Computed values

rhombohedral NaBaSc(BO3)2 (R-3) by DFT (r2SCAN) → specific heat capacity at constant volume cV (T = 298 K) 0.580 J/(g K)
tetragonal CrHfNbO6 (P42nm), T/K = 600 by r2SCAN+U → a-axis lattice thermal conductivity of a single 100 nm grain 3.0 W m-1 K-1, κL ∥ b (within one 100 nm grain) 3.0 W m-1 K-1, lattice thermal conductivity along the c axis within a single 100 nm grain 3.3 W m-1 K-1
tetragonal Ag2SnF6 (P42/mnm), electron transport by r2SCAN with spin–orbit coupling → Seebeck coefficient at 900 K and a carrier concentration of 1e+18 cm⁻³ -550 μV/K, Seebeck coefficient at 900 K and a carrier concentration of 1e+19 cm⁻³ -354 μV/K, Seebeck coefficient at 900 K and a carrier concentration of 1e+20 cm⁻³ -170 μV/K
monoclinic Ta2O5 (C2) by DFT (r2SCAN) → maximum clamped-ion Pockels coefficient 1.03 pm/V
monoclinic ordered In0.75Al0.25N (Cm), T/K = 600 by DFT (r2SCAN) → lattice thermal conductivity (κl) along [100] 21 W m-1 K-1, b-direction phonon thermal conductivity kph 28 W m-1 K-1, lattice thermal conductivity along [001] 22 W m-1 K-1
tetragonal CdIn2SnAs4 (I-42m) by r2SCAN+rVV10 → dω/dP of the highest-frequency phonon 5.7 cm-1/GPa, Grüneisen parameter of the highest-frequency mode 1.45, lowest Grüneisen parameter among modes from 50 cm-1 upward -0.6, bulk modulus B 59 GPa
orthorhombic MgB4 (Pnma) by r2SCAN with spin–orbit coupling (remark: The undoped crystal's own electrons and holes change the coefficient by 10 μV/K or more up to 10¹⁸ per cm³ at 600 K and up to 10¹⁹ at 900 K, and the second set's often at heavier doping and lower temperature too. Those values hang on the gap, and on giving electrons and holes the same relaxation time. r2SCAN usually makes a gap too narrow. HSE06 gives these bands a gap of 0.67 eV) → undoped electrical conductivity over relaxation time along the a axis at 300 K 0.00087 ×10¹⁸ per Ω m s, undoped electrical conductivity over relaxation time along the a axis at 600 K 0.15 ×10¹⁸ per Ω m s, undoped electrical conductivity over relaxation time along the a axis at 900 K 1.0 ×10¹⁸ per Ω m s, σbb/τ at zero doping and T = 300 K 0.00054 ×10¹⁸ per Ω m s, σbb/τ at zero doping and T = 600 K 0.11 ×10¹⁸ per Ω m s, σbb/τ at zero doping and T = 900 K 0.84 ×10¹⁸ per Ω m s
L12 CrPt3 (Pm-3m) by DFT (r2SCAN) → scattering efficiency of the strongest Raman line 0 ×10⁻⁹ per cm per sr, total Raman scattering efficiency S 0 ×10⁻⁹ per cm per sr